Computed values

We ran hybrid DFT (HSE06) on a $\mathrm{Vac_{Au}}^{0}$ center (site 3 of 4) in triclinic Au$_4$InSi (space group P-1) (36-atom cell) and found that its electronic density of states near the Fermi level (within about 0.4 eV) is 0.264 states/eV per atom.